Pt₃₁IrS₃₂ (Immm) was studied in r²SCAN, where its calculated density equals 10.11 g/cm³, its E_compound − E_competing phases equals 14 meV per atom, its E_coh equals 4.87 eV atom⁻¹ and its D(E_F) equals 0.00 per eV per atom.

Experiment gives Cr (Im-3m) a density of 7.19 g/cm³ (wrought metal) and a cohesive energy of 95 kcal/mol (298 K). bcc Cr (no spin) was studied in r²SCAN, where its calculated density equals 7.62 g/cm³, its E_coh equals 3.21 eV atom⁻¹ and its D(E_F) equals 0.583 per eV per atom.

Within PBEsol, LaIr5 (P6/mmm) is found to have a calculated density of 17.42 g/cm³, an E_compound − E_competing phases of 121 meV per atom and a D(E_F) of 1.29 per eV per atom.

Within r2SCAN+rVV10, TbGeBi (Cmcm) is found to have a calculated density of 9.67 g/cm³, an E_compound − E_competing phases of 62 meV per atom and a D(E_F) of 0.31 per eV per atom.

PbMg₇Zn₅₆O₆₄ (Cm) was studied in r²SCAN, where its calculated density equals 5.51 g/cm³, its E_compound − E_competing phases equals 21 meV per atom and its E_coh equals 3.94 eV atom⁻¹.

Cu₃₂H (Pm3̄m) (no spin) was studied in r²SCAN, where its calculated density equals 9.16 g/cm³, its E_coh equals 3.83 eV atom⁻¹ and its D(E_F) equals 0.279 per eV per atom.

Zn₂GeSiAs₄ (I4̄) was studied in r2SCAN+rVV10, where its calculated density equals 5.07 g/cm³, its E_compound − E_competing phases equals 0 meV per atom and its E_coh equals 3.30 eV atom⁻¹.

Ta3NbC4 (P-6m2) was studied in r²SCAN, where its calculated density equals 12.77 g/cm³, its E_compound − E_competing phases equals 5 meV per atom, its E_coh equals 8.28 eV atom⁻¹ and its D(E_F) equals 0.17 per eV per atom.

TaVO₄ (I4₁md) was studied in r²SCAN, where its calculated density equals 7.42 g/cm³, its E_compound − E_competing phases equals -35 meV per atom and its E_coh equals 6.94 eV atom⁻¹.

Within r²SCAN, YAlSe₃ (Pm) is found to have a calculated density of 4.12 g/cm³, an E_compound − E_competing phases of 16 meV per atom and an E_coh of 4.65 eV atom⁻¹.

Ag₂₄OsP₇Te₃₂ (P1) was studied in r2SCAN+rVV10, where its calculated density equals 6.37 g/cm³ and its E_coh equals 2.91 eV atom⁻¹.

Within r²SCAN, TbZn2Ga2 (I4/mmm) is found to have a calculated density of 7.96 g/cm³, an E_compound − E_competing phases of -39 meV per atom and a D(E_F) of 0.21 per eV per atom.

Within r2SCAN+rVV10, BiNb2O6F (Imma) is found to have a calculated density of 5.96 g/cm³ and an E_coh of 5.95 eV atom⁻¹.

Within r2SCAN+rVV10, NaSmCoWO₆ (P2₁) is found to have a calculated density of 7.38 g/cm³ and an E_compound − E_competing phases of 6 meV per atom.

Within r²SCAN, Sr₂Fe₂OSe₂F₂ (I4/mmm) is found to have a calculated density of 5.34 g/cm³ and an E_compound − E_competing phases of 26 meV per atom.

Within r²SCAN, Pt₅P₂ (C2/c) is found to have a calculated density of 15.92 g/cm³, an E_compound − E_competing phases of -105 meV per atom, an E_coh of 5.45 eV atom⁻¹ and a D(E_F) of 0.40 per eV per atom.

Within r²SCAN, Zn₁₆CrHf₇O₃₂ (C2/m) is found to have a calculated density of 6.80 g/cm³, an E_compound − E_competing phases of 83 meV per atom and an E_coh of 5.30 eV atom⁻¹.

Within r²SCAN, Ti₁₀Si₃As₃ (P6̄2m) is found to have a calculated density of 5.26 g/cm³, an E_compound − E_competing phases of 15 meV per atom, an E_coh of 5.23 eV atom⁻¹ and a D(E_F) of 0.67 per eV per atom.

Within r²SCAN, Ti₂AuAl (I4/mmm) is found to have a calculated density of 8.13 g/cm³, an E_compound − E_competing phases of -26 meV per atom, an E_coh of 4.62 eV atom⁻¹ and a D(E_F) of 0.52 per eV per atom.

Within r²SCAN, BaPd₂Au₃ (P6/mmm) is found to have a calculated density of 12.48 g/cm³, an E_compound − E_competing phases of -10 meV per atom, an E_coh of 3.95 eV atom⁻¹ and a D(E_F) of 0.26 per eV per atom.

Within r²SCAN, Pd2TlPb3 (Fmm2) is found to have a calculated density of 12.34 g/cm³, an E_compound − E_competing phases of 7 meV per atom, an E_coh of 3.32 eV atom⁻¹ and a D(E_F) of 0.41 per eV per atom.

ScNbRu2 (Fm-3m) was studied in r2SCAN+rVV10, where its calculated density equals 8.95 g/cm³, its E_compound − E_competing phases equals -47 meV per atom, its E_coh equals 6.68 eV atom⁻¹ and its D(E_F) equals 0.13 per eV per atom.

Within r²SCAN, Pm2InTe (Fm-3m) is found to have a calculated density of 7.61 g/cm³, an E_compound − E_competing phases of 393 meV per atom and a D(E_F) of 1.03 per eV per atom.

Zr₁₂Zn₁₂F (F4̄3m) (no spin) was studied in r²SCAN, where its calculated density equals 7.20 g/cm³, its E_coh equals 3.93 eV atom⁻¹ and its D(E_F) equals 0.658 per eV per atom.

Y4AlN3 (P63/mmc) was studied in r2SCAN+rVV10, where its calculated density equals 5.08 g/cm³, its E_compound − E_competing phases equals 88 meV per atom, its E_coh equals 6.01 eV atom⁻¹ and its D(E_F) equals 0.25 per eV per atom.

LiSbBr4 (P2/m) was studied in r2SCAN+rVV10, where its calculated density equals 4.29 g/cm³, its E_compound − E_competing phases equals 27 meV per atom and its E_coh equals 2.72 eV atom⁻¹.

Within r²SCAN, B2 TmCd is found to have a calculated density of 9.47 g/cm³, an E_compound − E_competing phases of -68 meV per atom and a D(E_F) of 0.67 per eV per atom.

Within r²SCAN, Mg2HgCdSe4 (I-42m) is found to have a calculated density of 5.08 g/cm³, an E_compound − E_competing phases of 12 meV per atom and an E_coh of 2.86 eV atom⁻¹.

Within r²SCAN, Cu3TiO6 (C2/m) is found to have a calculated density of 5.47 g/cm³, an E_compound − E_competing phases of 85 meV per atom and an E_coh of 4.72 eV atom⁻¹.

As measured, AgTaO3 (perovskite type) has a density of 9.244 g/cm³ (X-ray cell volume). AgTaO₃ (R3̄c) was studied in r²SCAN, where its calculated density equals 9.23 g/cm³, its E_compound − E_competing phases equals -1 meV per atom and its E_coh equals 6.07 eV atom⁻¹.

AgCdAlTe₃ (Cm) was studied in r2SCAN+rVV10, where its calculated density equals 5.50 g/cm³, its E_compound − E_competing phases equals 20 meV per atom and its E_coh equals 3.04 eV atom⁻¹.

LiMoS₂ (P1̄) was studied in r2SCAN+rVV10, where its calculated density equals 4.55 g/cm³, its E_compound − E_competing phases equals 3 meV per atom and its E_coh equals 4.60 eV atom⁻¹.